Simulation summary

AlCoY2 (P4/mmm); DFT-r2SCAN; atomic volume: 21.8 Å^3/atom
SrMoW5S8 (P1); DFT-PBEsol; atomic volume: 18.4 Å^3/atom
Pt3Al3Ti2 (Pmmn); DFT-PBEsol; atomic volume: 15.1 Å^3/atom
MoNbTa4 (P4/mmm); DFT-PBEsol; atomic volume: 17.2 Å^3/atom
RhNi7V8 (Imm2); DFT-r2SCAN; atomic volume: 12.0 Å^3/atom
CoNb2 (I4/mcm); DFT-r2SCAN; atomic volume: 15.4 Å^3/atom
NbWSiC3 (Cm); DFT-PBEsol; atomic volume: 12.3 Å^3/atom
Bi2GaZr3Hf3 (P-62m); DFT-PBEsol; atomic volume: 21.8 Å^3/atom
ZnNi4Sc5 (P4/mmm); DFT-r2SCAN; atomic volume: 16.2 Å^3/atom
InGaAl2NP3 (Cm); MACE-MPA-0 (machine-learned potential); atomic volume: 19.5 Å^3/atom
Ba2H2BrCl3 (Pm); PET-MAD-S 1.6 (machine-learned potential); atomic volume: 26.0 Å^3/atom
Rh2Ti2La (I4/mmm); r²SCAN+D3(BJ)-ATM+SOC; atomic volume: 19.7 Å^3/atom
TiSiO4 (Cmmm); PET-OMAD-S (machine-learned potential); atomic volume: 9.1 Å^3/atom
WNb6 (C2/m); DFT-PBEsol; atomic volume: 17.1 Å^3/atom
Ru12W (Im-3); PET-OMat-S (machine-learned potential); atomic volume: 14.5 Å^3/atom
PbSn3ZnNi2 (Cm); HISS; atomic volume: 19.7 Å^3/atom
Ag2Hg4InGaSe8 (Pm); DFT-r2SCAN; atomic volume: 28.0 Å^3/atom
GaPd2Y (Pnma); SevenNet-l3i5 (machine-learned potential); atomic volume: 18.7 Å^3/atom
In2CaTe2S2 (C2); PET-MAD-S 1.6+D3(BJ) (machine-learned potential); atomic volume: 28.9 Å^3/atom
Cr8Co (C2/m); DFT-r2SCAN; atomic volume: 11.3 Å^3/atom
Al2Ga3InP3Sb2As (P1); DFT-r2SCAN; atomic volume: 24.3 Å^3/atom
Mo4W2Ta2Ti (C2/m); EAM (force field); atomic volume: 16.3 Å^3/atom
Al5As3Sb2 (Imm2); DFT-HSE06; atomic volume: 25.3 Å^3/atom
GaTa4Hf4Si3 (P2); DFT-HSE06; atomic volume: 17.4 Å^3/atom